Calculated properties

Calculations on Se replacing Te in a sheet of hafnium silicon telluride (HfSiTe) (under +0.5% of biaxial strain in its plane, 1 in 8) with rev-vdW-DF2 (remark: doubtful: it includes the strain energy of another functional's geometry) yield a substitution energy of -0.9 eV. With DFT-r2SCAN, we obtain for Mo substituting for Ta in TaRu2Al in P4/mmm (1 in 8) (remark: doubtful: it includes the strain energy of another functional's geometry) a substitution energy of 1.6 eV. Calculations on Ge replacing B in rhombohedral Al5BN6 in R3 (1 in 4) with DFT-PBEsol yield a substitution energy of 3.1 eV. With PBE+D3(BJ), we obtain for C replacing N (site 2 of 2) in rhombohedral B3N2P in R32 (1 in 12) a substitution energy of 2.9 eV. Calculations on Ga replacing Sn (site 5 of 5) in trigonal Si6GeSn5 in P3m1 (1 in 15) with rev-vdW-DF2 (remark: doubtful: it includes the strain energy of another functional's geometry) yield a substitution energy of -0.1 eV. With SevenNet-l3i5 (machine-learned potential), we obtain for Mg replacing Cd in wurtzite cadmium sulfide (1 in 18) a substitution energy of -1.5 eV. With DFT-r2SCAN, we obtain for B replacing C in B1 vanadium carbide (1 in 16) a substitution energy of 0.3 eV. Calculations on Ta replacing Ir in rutile-type iridium oxide (1 in 8) with DFT-PBEsol yield a substitution energy of -5.7 eV. Calculations on W substituting for Mo in Ti2MoSi6 in C222 (1 in 4) with DFT (LDA) (remark: doubtful: it includes the strain energy of another functional's geometry) yield a substitution energy of 0.4 eV. With DFT-PBE, we obtain for Ag replacing Hg in monoclinic HgAlInS2Se2 in C2 (1 in 5) a substitution energy of 0.9 eV. With SevenNet-l3i5+D3(BJ) (machine-learned potential), we obtain for Ag replacing Cu in chalcopyrite copper indium sulfide (1 in 8) a substitution energy of 0.4 eV. With MACE-MPA-0 (machine-learned potential), we obtain for C replacing N (site 1 of 3) in monoclinic Al4N3P in Pm (under +1.5% of biaxial strain in the (001) plane (on the ordered crystal's own axes), 1 in 12) a substitution energy of 2.8 eV.